| Crystal | Symmetry | System | Theory | Remark | Result |
|---|---|---|---|---|---|
| tetragonal Ti2SrKO6 | P4/mmm | - | r²SCAN | - | average volume per atom 12.0 Å^3/atom |
| orthorhombic MgGeZn3O5 | Imm2 | lattice parameters set to MgCdZn3O5 values | GGA-PBEsol | - | electronic density of states near the Fermi level (within about 0.2 eV) 0.069 states/eV per atom |
| cubic Ta3As | Pm-3n | lattice parameters set to V3As values | HSEsol | doubtful | electronic density of states near the Fermi level (within about 0.2 eV) 0.240 states/eV per atom |
| hexagonal AlKGe | P-6m2 | - | r²SCAN | doubtful | me* 0.32 m_e |